HSE gives the (O_C + V_C) complex in 3C-SiC (F-43m, No. 216) (3C polytype, charge +1, spin 1/2, about Cs symmetry, nucleus: C with 4 Si at 1.87 to 2.02 Å, 3.42 Å from the atom with the most spin, mean of 2 alike) a principal ¹³C hyperfine value (smallest in size) of 35.3 MHz, a principal ¹³C hyperfine value (middle in size) of 35.6 MHz, a principal ¹³C hyperfine value (largest in size) of 49.9 MHz and a core-polarization part of the isotropic ¹³C hyperfine coupling of -4.66 MHz.

one-shot HSE06 on r2SCAN+rVV10 orbitals and geometries predicts that an unsupported 8-cation-layer (011) slab cleaved from ferroelectric o-HfO2 (Pca21) (polar axis along c, 1 O per surface replaced by 2 F each, per 37 Å² cell) (remark: this method missed its lab check; it may have no barrier to the lower form; only metastable; the k-mesh can miss a band edge) has an ionisation energy (from the bulk band edge, polarization's positive face) of 8.29 eV and an ionisation energy (from the bulk band edge, polarization's negative face) of 9.61 eV.

r2SCAN on HSE06 geometries predicts that the (Zn_Si + Fe_i) complex in diamond cubic Si (Fd-3m, No. 227) (charge 0, spin 2, about Cs symmetry, nucleus: Zn with 4 Si at 2.29 to 2.48 Å and 1 Fe at 2.41 Å, part of the defect, 2.41 Å from the atom with the most spin) (remark: the isotropic part lacks core polarization) has an isotropic ⁶⁷Zn hyperfine coupling a of -2.09 MHz and an axial ⁶⁷Zn hyperfine coupling b (A∥ = a + 2b) of -1.06 MHz.

r2SCAN ΔSCF gives am-Ga2O3 (defects: none) (remark: such values missed their lab check; a learned potential made the glass) a change in the mean binding-energy difference O 1s less Ga 2p (relative to crystalline β-Ga2O3, mean over 4 quenched samples) of -0.10 eV, a change in the mean binding-energy difference O 1s less Ga 2p (relative to crystalline β-Ga2O3, lowest of 4 quenched samples) of -0.12 eV, a change in the mean binding-energy difference O 1s less Ga 2p (relative to crystalline β-Ga2O3, highest of 4 quenched samples) of -0.08 eV and a scatter (1σ) of the change in the mean binding-energy difference O 1s less Ga 2p (over 4 quenched samples) of 0.02 eV.

r²SCAN predicts that tetragonal (P42/nmc) HfO2 with Ti on 6.25% of the cation sites (clamped to the polar phase's (001) plane at 0% biaxial strain, in its own lowest orientation, one quasi-random Hf30Ti2O64 cell) (remark: not checked against measurements; the tetragonal cell is distorted, and is tetragonal only on average) has a calculated band gap (counting any defect levels) of 3.76 eV.

optB88-vdW//r2SCAN+rVV10 gives the reaction O-H* + Ru(EtCp)2 → O-Ru(EtCp)* + EtCpH (Ru(EtCp)2 = bis(ethylcyclopentadienyl)ruthenium) on OH-terminated amorphous InGaZnO4 (6.9 OH nm⁻²) (cell footprint 1.16 nm²) (remark: r2SCAN+rVV10 missed its lab check on barriers; one patch of a glass that a learned potential made; the slab has a lower form) a transition-state energy (relative to the separated reactants) of 0.32 eV.

r²SCAN predicts that a Zn atom (bonded to 4 O; 2.50 Å from the defect) at interstitial H (charge +1; as a hydroxyl; nearest metals Zn at 2.5 Å, Zn at 2.5 Å, Zn at 2.6 Å, Zn at 2.7 Å and Ga at 3.2 Å) in amorphous In-Ga-Zn-O (In:Ga:Zn = 1:1:4) (remark: not checked against measurements; a learned potential made the glass; without the cell's charged background, about 0.2 eV higher per unit of positive charge; with the core hole its sign may differ) has an initial-state Zn 1s binding-energy shift (relative to its element's mean in the defect-free film) of 0.68 eV and an initial-state Zn 1s binding-energy shift (relative to the same atom without the defect) of 0.36 eV.

ωB97X-D3(BJ) gives the gas-phase oxidative addition PtCl2(CO)2 + N2H4 → Pt(NH2)2Cl2(CO)2 a reaction entropy at 298 K and 1 bar of -165.7 J/(mol K) and a zero-point contribution to the reaction enthalpy of -2.3 kJ/mol.

LC-ωPBE-D3(BJ)/SMD//B3LYP-D4 with no outer waters predicts that the aqueous conversion of [TiF2(H2O)4]²⁺ (octahedral, singlet) to [TiF2(H2O)5]²⁺ (pentagonal bipyramidal, singlet) (stoichiometry completed with H₂O(l)) (remark: not checked against measurements) has a standard Gibbs energy change at 25 °C of 32.6 kJ/mol.

r²SCAN predicts that an O atom (bonded to 3 In; 3.77 Å from the defect) at interstitial H (charge +1; as a hydroxyl; nearest metals In at 2.5 Å, In at 2.8 Å, In at 2.9 Å, In at 3.1 Å and In at 3.1 Å) in amorphous In-Ga-Zn-O (In:Ga:Zn = 3:1:1) (remark: not checked against measurements; a learned potential made the glass; without the cell's charged background, about 0.2 eV higher per unit of positive charge; with the core hole its sign may differ) has an initial-state O 1s binding-energy shift (relative to its element's mean in the defect-free film) of -0.42 eV and an initial-state O 1s binding-energy shift (relative to the same atom without the defect) of 0.25 eV.

transition-state theory on optB88-vdW//r2SCAN+rVV10 gives the reaction [C4H12NSi]* + Ru(chd)(CO)3 → [C4H12NSi]Ru(chd)(CO)2* + CO (Ru(chd)(CO)3 = tricarbonyl(1,3-cyclohexadiene)ruthenium) at a full inhibitor layer of bis(dimethylamino)dimethylsilane (bound by SiMe2(NMe2)2 + H* → SiC4H12N* + C2H7N; 0.7 per nm²) on methylated amorphous SiO2 with 2.8 Si-CH3/nm² and 1.4 OH/nm² (model of SiOCH) (at a gas pressure of 10 Pa, in a 1.45 nm² simulation cell) (remark: not checked against measurements; an unconfirmed saddle; one patch of a glass that a learned potential made; the slab may have a lower form; with estimated vibrations) a log10 of the net rate per site in s⁻¹, ignoring competing reactions (150 °C) of -14.6, a log10 of the net rate per site in s⁻¹, ignoring competing reactions (250 °C) of -12.1 and a log10 of the net rate per site in s⁻¹, ignoring competing reactions (350 °C) of -10.3.

rev-vdW-DF2 predicts that PH3* -> PH2* + H* on IrSi(011) with Si termination, in the b < a < c setting (remark: the saddle has no imaginary mode on a rigid slab) has a P-H distance in the transition state (breaking bond) of 1.54 Å, a net Bader charge on the adsorbate in the transition state of 0.25 e and a zero-point correction to the forward barrier of -0.06 eV.

LAK on r2SCAN geometries predicts that an In atom (bonded to 6 O at 2.02 to 2.52 Å) in amorphous In-Ga-Zn-O (In:Ga:Zn = 3:1:2) (quenched structure 1, no defects) (remark: such values missed their lab check, which had only other elements; a learned potential made the glass) has a quadrupole coupling C_Q of ¹¹⁵In of -253 MHz.

HSE06 on r2SCAN geometries predicts that an O atom (bonded to 2 Ga and 1 Zn; 3.56 Å from the defect) at an O vacancy holding one H (charge -1; as H on metal; the missing O was bonded to 3 Ga; nearest metals Ga at 1.4 Å, Ga at 1.6 Å, Ga at 2.2 Å, Ga at 3.4 Å and Zn at 3.4 Å) in amorphous ternary oxide containing gallium and zinc in a mole ratio of 2 to 1 (remark: such values missed their lab check; a learned potential made the glass; metals trap two of the electrons, and in HSE06 such forms are almost never as stable as charge +1) has a quadrupole coupling C_Q of ¹⁷O of 5.10 MHz.

r2SCAN ΔSCF on r2SCAN+rVV10 geometries gives a C atom (in C14H16Ru; bonded to 3 C and Ru; one of 2 alike) of reacted Ru(EtCp)2 (split into C14H16Ru (on Ru) and 2 × H (on Ru)) on pristine ruthenium (0001) substrate (coverage 0.99 × 10¹⁴ cm⁻²) (remark: not checked against measurements; other products may be lower) an initial-state part of the C 1s shift (relative to C bonded to 3 C and Ru in gaseous Ru(EtCp)2, after adding the adsorbate-free surface's work function) of 1.96 eV.

transition-state theory on HSE06-D3(BJ)//r2SCAN+rVV10 predicts that the reaction O-H* + HfI4 → O-HfI3* + HI on β-Si3N4(0001) with 6.0 OH and 6.0 NH per nm² (1.50 nm² cell, gas at 10 Pa) (remark: r2SCAN+rVV10 missed its lab check on sticking probabilities; a lower path may exist; the slab has a lower form) has a log10 of the reverse rate constant in s⁻¹ (250 °C) of 3.7 and a log10 of the reaction probability per collision (250 °C) of -2.5.

detailed balance with unit sticking on r2SCAN+rVV10//rev-vdW-DF2 gives AlBrI2 on Al-terminated Al3Ta(110) (remark: the same calculation in rev-vdW-DF2 missed its lab check on binding energies) a log10 of the desorption rate constant in s⁻¹ (200 °C) of -10.4, a log10 of the desorption rate constant in s⁻¹ (300 °C) of -5.5 and a log10 of the desorption rate constant in s⁻¹ (400 °C) of -2.2.

HSE06+D3(BJ)//r2SCAN+rVV10 gives a 6-atom Ir cluster on hydroxylated α-Al2O3(0001), with 15.3 bridging OH per nm² (lowest form found, unreacted with the surface) (remark: the same calculation in r2SCAN+rVV10 missed its lab check) a binding energy per atom against isolated adatoms (positive if bound) of 2.59 eV, a binding energy per atom against free atoms (positive if bound) of 3.95 eV and an energy to split into adsorbed clusters of 4 and 2 atoms of 3.79 eV.

optB86b-vdW predicts that an antiparallel bilayer of GaS on H-MoTe2 in AbA CbbC stacking (sites lettered from the bottom, anions in capitals, strained to a common lattice) (remark: not checked against measurements) has a valence band maximum relative to the vacuum above of -5.075 eV and a conduction band minimum relative to the vacuum above of -4.013 eV.

r2SCAN+rVV10 predicts that the reaction [C4H9O3P]H* + RuCp2 → [C4H9O3P]Ru(C5H5)* + CpH (RuCp2 = bis(cyclopentadienyl)ruthenium) at a full inhibitor layer of butylphosphonic acid (bound by BuPO3H2 → PC4H10O3* + ½ H2; 5.6 per nm²), less one molecule per cell, on clean TiN (100) facet (cell footprint 1.78 nm²) (remark: not checked against measurements) has a transition-state energy (relative to the separated reactants) of 2.29 eV, an activation barrier (from the adsorbed state) of 2.90 eV, a reaction energy (from the separated reactants to the adsorbed products) of 2.22 eV and a reaction energy (from the separated reactants to the separated products) of 2.24 eV.

transition-state theory on HSE06-D3(BJ)//r2SCAN+rVV10 gives the ligand transfer F* + SiCl4 → Cl* + SiFCl3, which hands Cl to a top Hf atom (originally bonded to 6 F) on amorphous HfF4 (a-HfF4) (simulation cell with a 1.39 nm² cross-section parallel to the surface) (remark: r2SCAN+rVV10 missed its lab check on barriers; one site of one small amorphous model) a log10 of the rate of crossing the barrier in s⁻¹ (from the gas at 1 Torr, per free site, 150 °C) of -2.4, a log10 of the rate of crossing the barrier in s⁻¹ (from the gas at 1 Torr, per free site, 250 °C) of -1.9, a log10 of the rate of crossing the barrier in s⁻¹ (from the gas at 1 Torr, per free site, 350 °C) of -1.6, a log10 of the rate constant of crossing the barrier in s⁻¹ (from the adsorbed state, 150 °C) of 2.4, a log10 of the rate constant of crossing the barrier in s⁻¹ (from the adsorbed state, 250 °C) of 4.1 and a log10 of the rate constant of crossing the barrier in s⁻¹ (from the adsorbed state, 350 °C) of 5.2.

ωB97M-V//ωB97X-D3(BJ) gives loss of I⁻ from gaseous AsHI⁻ to give AsH (remark: not checked against measurements) a dissociation energy at 0 K of 0.78 eV.

HSE06-D3(BJ)//r2SCAN+rVV10 predicts that the reaction O-H* + Mo(NMe2)4 → O-Mo(NMe2)3* + HNMe2 (Mo(NMe2)4 = tetrakis(dimethylamido)molybdenum) on hydroxylated m-ZrO2(-111) with 4.5 bridging OH/nm² (cell footprint 1.33 nm²) (remark: r2SCAN+rVV10 missed its lab check on barriers; a lower path may exist; its electronic state is in doubt) has a transition-state energy (relative to the separated reactants) of -1.11 eV.

rev-vdW-DF2//r2SCAN+rVV10 predicts that the reaction Hf(OiPr)4 → Hf(OiPr)3* + OiPr* (Hf(OiPr)4 = tetraisopropoxohafnium) on clean (111) surface of copper (cell footprint 1.48 nm²) (remark: r2SCAN+rVV10 missed its lab check on barriers) has an activation barrier (from the adsorbed state) of 0.60 eV and a transition-state energy (relative to the separated reactants) of -0.79 eV.

r2SCAN+rVV10 predicts that a Cl atom (bonded to B, and to Si of the surface; one of 3 alike) of intact adsorbed BCl3 on clean Si-Co-Si trilayer-terminated CoSi2(111) (coverage 0.91 × 10¹⁴ cm⁻²) (remark: at best metastable, as a reacted form is lower) has a bond length Cl-B of 1.96 Å, a bond length Cl-Si (to the surface) of 2.37 Å and a height above the adsorbate-free surface's top heavy atom of 2.3 Å.

r2SCAN+rVV10 predicts that Mo(C6H6)2 adsorbed on OH-terminated amorphous Ta2O5 (4.7 OH nm⁻²) (cell footprint 1.27 nm²) (remark: not checked against measurements; a structure isn't fully relaxed; one patch of a glass that a learned potential made; the slab has a lower form) has a molecular adsorption energy (negative if bound) of -1.20 eV.

ωB97M(2)//PBE0-D3(BJ) predicts that the gas-phase reaction Al(CH3)2Br → Al(CH2)Br + CH4 (remark: not checked against measurements) has a reaction enthalpy at 298 K of 289.9 kJ/mol.

ωB97X-D3(BJ) gives gaseous MoH2F3⁺ (triplet, rearranged, cation of: trifluorodihydridomolybdenum) a shortest Mo-H distance of 1.963 Å and a shortest Mo-F distance of 1.801 Å.

r2SCAN ΔSCF gives an added Si atom (bonded to 4 O at 1.62 to 1.68 Å; 3.4 Å into the amorphous HfO2 from the electrode's outer plane) at Si on Hf's site (3.4 Å into the amorphous HfO2 from the electrode's outer plane) in a stack of MIM capacitor with TiN(001) electrodes, amorphous HfO2 and amorphous SiO2 dielectrics and 1.7 added O per nm² (remark: atoms' shifts narrowly missed their lab check; one small model of the interface; includes a wider rearrangement of the stack; the oxide's binding energies are probably too high) a core-level Si 2p binding energy (from the Fermi level, calibrated to one measured line) of 103.18 eV.

LAK ΔSCF on r2SCAN geometries predicts that an O atom (neighbours Ga at 1.81 Å (which has 4 O), Ga at 1.87 Å (6 O), Ga at 1.93 Å (5 O)) in amorphous ternary oxide containing indium and gallium in a mole ratio of 1 to 2 (quenched structure 2, no defects) (remark: not checked against measurements; a learned potential made the glass) has a core-level O 1s binding-energy shift (relative to its element's mean in the defect-free film) of 0.24 eV.

ωB97M-V/SMD//B3LYP-D4 with 12 explicit outer waters predicts that Ga(NH3)6³⁺ (aq) (octahedral, S = 0) has a total intrinsic atomic orbital charge on the outer waters of 0.34 e.

transition-state theory on optB88-vdW//r2SCAN+rVV10 gives MoOCl4 adsorbed on a full inhibitor layer of butylphosphonic acid (bound by BuPO3H2 → PC4H10O3* + ½ H2; 5.4 per nm²) on clean (110) surface of tungsten (cell footprint 1.48 nm²) (remark: not checked against measurements; each molecule is taken to wait as the bound ion; the adsorbed precursor is ionized, so this holds only at about one per cell; with estimated vibrations) a Arrhenius activation energy of molecular desorption (400 °C) of 2.09 eV, a log10 of the rate constant of molecular desorption in s⁻¹ (250 °C) of -3.6, a log10 of the rate constant of molecular desorption in s⁻¹ (400 °C) of 0.9 and a log10 of the rate constant of molecular desorption in s⁻¹ (550 °C) of 3.7.